amorphous In-Ga-Zn-O (In:Ga:Zn = 4:1:1), O atom (bonded to 3 In and 1 Zn; to 3 In without the defect; 3.30 Å from the defect) at interstitial H (charge -1; as a hydroxyl; nearest metals Ga at 2.3 Å, In at 2.4 Å, In at 2.6 Å, Zn at 2.7 Å and In at 2.7 Å)
functional: LAK on r2SCAN geometries
remark: such values missed their lab check; a learned potential made the glass; metals trap two of the electrons, and in HSE06 such forms are almost never as stable as charge +1
¹⁷O QCC (C_Q): -2.68 MHz